Simulation summary

ZnGaSnSb3 [Imm2, orthorhombic] | LDA (remark: doubtful: it includes the strain energy of another functional's geometry) | formation energy 0.04 eV/atom